{"compound": "LaMnCoC2", "space_group": "I-4m2", "method": "DFT-r2SCAN", "remark": "With all its spins parallel, the crystal lies 17 meV per spin above this order in r2SCAN, which is far less than in the model. So its spins don't follow the model, and none of these values can be relied on", "mean spins with what they induce (Mn) [μB]": 1.65, "mean spins with what they induce (Co) [μB]": 0.27}